DFT results

* non-crystalline SiO₂ with an areal fluorine density of 4.1 atoms nm⁻², butanethiol adsorbed, 10 Pa gas pressure, 1.45 nm² cell: transition-state theory on rev-vdW-DF2//r²SCAN+rVV10 (remark: not checked against measurements; one patch of a glass that a learned potential made; the slab has a lower form) log10 of the equilibrium fractional coverage of the molecular (non-dissociated) precursor state at 250 °C, ignoring its reactions -8.3